According to r2SCAN meta-GGA, HfTi<sub>2</sub>TaO<sub>8</sub> (Imm2) (using the HfTi<sub>2</sub>VO<sub>8</sub> cell parameters) has a nearest-neighbor distance averaged over all atoms of 1.959 Å and a mean distance between the tantalum site and the 6 closest atoms of 1.971 Å. According to DFT (PBEsol), ordered Si<sub>0.25</sub>Ge<sub>1.75</sub>Mo (Pm) (+1% biaxial (001) strain at constant perpendicular cell length) has a nearest-neighbor distance averaged over all atoms of 2.580 Å, a shortest Si–neighbor distance in the first coordination shell of 2.503 Å and a distance from Si to its farthest first-shell neighbor of 2.676 Å. According to PBE+D3(BJ), ordered MoS<sub>1.5</sub>Se<sub>0.5</sub> (C2/m) (+1.6% biaxial (100) strain at constant perpendicular cell length) has a nearest-neighbor distance averaged over all atoms of 2.430 Å, a shortest S–neighbor distance in the first coordination shell of 2.406 Å and a distance from S to its farthest first-shell neighbor of 2.416 Å. According to DFT (PBEsol), TiPdGe<sub>2</sub> (Pmn2<sub>1</sub>) (shear strain of +3.38% between the [001] and [100] directions) has a nearest-neighbor distance averaged over all atoms of 2.555 Å, a shortest Ti–neighbor distance in the first coordination shell of 2.599 Å and a distance from Ti to its farthest first-shell neighbor of 2.694 Å. According to DFT (PBEsol), BaPtGe (P-6m2) (using the BaPtSb cell parameters) has a nearest-neighbor distance averaged over all atoms of 2.935 Å and a mean distance between the germanium site and the 3 closest atoms of 2.619 Å. According to PBE+D3(BJ), ordered WS<sub>0.5</sub>Se<sub>1.5</sub> (Pmn2<sub>1</sub>) (-2.25% biaxial (001) strain at constant perpendicular cell length) has a nearest-neighbor distance averaged over all atoms of 2.458 Å, a shortest W–neighbor distance in the first coordination shell of 2.393 Å and a distance from W to its farthest first-shell neighbor of 2.526 Å. According to r2SCAN meta-GGA, Ba2YCu3O8 (P4/mmm) (+1.5% biaxial strain in the (100) plane, other dimensions held) has a nearest-neighbor distance averaged over all atoms of 2.121 Å, a shortest Cu–neighbor distance in the first coordination shell of 1.943 Å and a distance from Cu to its farthest first-shell neighbor of 2.026 Å. At the DFT (PBE) level, Pt<sub>2</sub>Cu (I4/mmm) (using the Co<sub>2</sub>Cu cell parameters) shows a nearest-neighbor distance averaged over all atoms of 2.443 Å and a mean distance between the platinum site and the 12 closest atoms of 2.540 Å. At the DFT (PBE) level, Al2NP (P-4m2) (+2.4% biaxial strain in the (110) plane, other dimensions held) shows a nearest-neighbor distance averaged over all atoms of 2.109 Å, a shortest N–neighbor distance in the first coordination shell of 2.035 Å and a distance from N to its farthest first-shell neighbor of 2.035 Å. At the DFT (PBEsol) level, a sheet of In4S3Te3 shows a nearest-neighbor distance averaged over all atoms of 2.651 Å, a thickness excluding van der Waals radii of 7.067 Å, an a-axis lattice constant of 3.882 Å, a b of 7.044 Å and a mean distance between the indium site and the 6 closest atoms of 2.849 Å. At the DFT (PBE) level, TiNb<sub>3</sub>Ru<sub>4</sub> (Cmmm) (+2% uniaxial deformation along [100], cell otherwise fixed) shows a nearest-neighbor distance averaged over all atoms of 2.700 Å, a shortest Nb–neighbor distance in the first coordination shell of 2.762 Å and a distance from Nb to its farthest first-shell neighbor of 3.423 Å. At the r2SCAN meta-GGA level, AuSn<sub>8</sub>Sb (C222) (+2.25% biaxial (001) strain at constant perpendicular cell length) shows a nearest-neighbor distance averaged over all atoms of 2.960 Å, a shortest Au–neighbor distance in the first coordination shell of 2.891 Å and a distance from Au to its farthest first-shell neighbor of 2.988 Å. At the DFT (PBE) level, ordered Hf<sub>0.5</sub>Ti<sub>0.5</sub>Si<sub>2</sub> (Amm2) (-1.5% uniaxial deformation along [001], cell otherwise fixed) shows a nearest-neighbor distance averaged over all atoms of 2.538 Å, a shortest Hf–neighbor distance in the first coordination shell of 2.675 Å and a distance from Hf to its farthest first-shell neighbor of 2.983 Å. At the DFT-LDA level, CoNi<sub>2</sub>Si<sub>6</sub> (Immm) (-1.5% biaxial (001) strain at constant perpendicular cell length) shows a nearest-neighbor distance averaged over all atoms of 2.268 Å, a shortest Co–neighbor distance in the first coordination shell of 2.265 Å and a distance from Co to its farthest first-shell neighbor of 2.267 Å. According to DFT (PBEsol), Ga3As2Sb (Imm2) (-3% biaxial strain in the (100) plane, other dimensions held) has a nearest-neighbor distance averaged over all atoms of 2.436 Å, a shortest Sb–neighbor distance in the first coordination shell of 2.564 Å and a distance from Sb to its farthest first-shell neighbor of 2.577 Å. According to DFT (PBEsol), AuPO2 (R-3m) has a nearest-neighbor distance averaged over all atoms of 2.073 Å, an a-axis lattice constant of 3.070 Å, a lattice parameter c of 18.90 Å and a mean distance between the phosphorus site and the 6 closest atoms of 2.073 Å. According to DFT (PBE), ScPb<sub>2</sub>BiO<sub>6</sub> (Amm2) (using the ScPb<sub>2</sub>TaO<sub>6</sub> cell parameters) has a nearest-neighbor distance averaged over all atoms of 2.123 Å and a mean distance between the bismuth site and the 4 closest atoms of 2.053 Å. At the DFT (PBEsol) level, NaMgHBr<sub>2</sub> (P2/m) (using the NaMgHCl<sub>2</sub> cell parameters) shows a nearest-neighbor distance averaged over all atoms of 2.360 Å and a mean distance between the bromine site and the 2 closest atoms of 2.590 Å. According to DFT (PBE), Pt<sub>3</sub>TeO<sub>6</sub> (R3) (using the Ni<sub>3</sub>TeO<sub>6</sub> cell parameters) has a nearest-neighbor distance averaged over all atoms of 2.021 Å and a mean distance between the platinum site and the 6 closest atoms of 2.135 Å. According to DFT (PBEsol), TbAl4 (Imma) (-3% biaxial strain in the (001) plane, other dimensions held) has a nearest-neighbor distance averaged over all atoms of 2.709 Å, a shortest Al–neighbor distance in the first coordination shell of 2.561 Å and a distance from Al to its farthest first-shell neighbor of 3.088 Å. According to rev-vdW-DF2, GeZnO<sub>2</sub> (P4/nmm) (using the SnZnO<sub>2</sub> cell parameters) has a nearest-neighbor distance averaged over all atoms of 2.098 Å and a mean distance between the germanium site and the 4 closest atoms of 2.178 Å. According to r2SCAN meta-GGA, Ag<sub>3</sub>BO<sub>3</sub> (silver orthoborate) (R32) (+2.4% uniaxial deformation along [0001], cell otherwise fixed) has a nearest-neighbor distance averaged over all atoms of 1.721 Å, a shortest B–neighbor distance in the first coordination shell of 1.377 Å and a distance from B to its farthest first-shell neighbor of 1.377 Å. At the r2SCAN meta-GGA level, Pb<sub>3</sub>S<sub>2</sub>Se (I4/mmm) (+1.5% uniaxial deformation along [001], cell otherwise fixed) shows a nearest-neighbor distance averaged over all atoms of 3.001 Å, a shortest Se–neighbor distance in the first coordination shell of 3.024 Å and a distance from Se to its farthest first-shell neighbor of 3.129 Å. At the DFT (PBE) level, a two-dimensional (2D) nanosheet of VSSe (under an in-plane biaxial strain of +0.5%) shows a nearest-neighbor distance averaged over all atoms of 2.387 Å, a thickness excluding van der Waals radii of 3.167 Å, a shortest V–neighbor distance in the first coordination shell of 2.331 Å and a distance from V to its farthest first-shell neighbor of 2.532 Å.